Calculated properties

WTa3Se4Te4 (No. 156) was studied in DFT-LDA (remark: doubtful), where its DOS near E_F (about ±0.4 eV) equals 0.601 states/eV per atom.
HfZrN (No. 6) (-0.75% biaxial strain in the (001) plane) was studied in DFT (PBEsol), where its DOS near E_F (about ±0.4 eV) equals 0.472 states/eV per atom, its energy relative to the unstrained structure equals 1.268 meV/atom and its average of the two in-plane principal stresses (tension taken as positive) equals -1.942 GPa.
Within DFT (PBE), WS3 (No. 191) is found to have a DOS near E_F (about ±0.4 eV) of 0.511 states/eV per atom.
Within DFT (PBE), Ru3PtNi3Ge4 (No. 156) is found to have a DOS near E_F (about ±0.4 eV) of 0.715 states/eV per atom.
Within DFT-LDA, Nb2WMoS8 (No. 25) (remark: doubtful) is found to have a DOS near E_F (about ±0.4 eV) of 0.443 states/eV per atom.
CdMnTe2 (No. 47) was studied in LAK (remark: doubtful), where its DOS near E_F (about ±0.4 eV) equals 0.128 states/eV per atom.
Pt3Ni5Ge3Si5 (Pm) (+1.5% biaxial strain in the (001) plane, other dimensions held) was studied in DFT (PBEsol), where its DOS near E_F (about ±0.4 eV) equals 0.311 states/eV per atom, its energy relative to the unstrained structure equals 7.236 meV/atom and its average of the two in-plane principal stresses (tension taken as positive) equals 5.617 GPa.
Within DFT (PBEsol), FeSi2 (No. 69) is found to have a DOS near E_F (about ±0.4 eV) of 0.476 states/eV per atom and a highest spin moment of any atom of 0.976 μB.
Th2Zn17 (No. 166) (on the lattice of Th2Co17) was studied in r2SCAN meta-GGA, where its DOS near E_F (about ±0.4 eV) equals 0.168 states/eV per atom.
Within SCAN, W3ReS8 (P-6m2) (at 0.5 GPa) is found to have a DOS near E_F (about ±0.4 eV) of 0.209 states/eV per atom, a spin polarization near the Fermi level of 32.70 % and a highest spin moment of any atom of 0.537 μB.
Within r2SCAN meta-GGA, Ta4WTi2C7 (No. 8) (-1.6% biaxial strain in the (001) plane) (remark: doubtful: the average over energy may be far from the value at the Fermi level itself, and can even change the other way) is found to have a DOS near E_F (about ±0.4 eV) of 0.298 states/eV per atom.
Within DFT (PBE), Zr4Co7Ge6 (No. 229) (+1.5% uniaxial strain along [001]) is found to have a DOS near E_F (about ±0.4 eV) of 0.553 states/eV per atom, an energy relative to the unstrained structure of 2.061 meV/atom and an axial stress under uniaxial loading (tensile positive) of 3.131 GPa.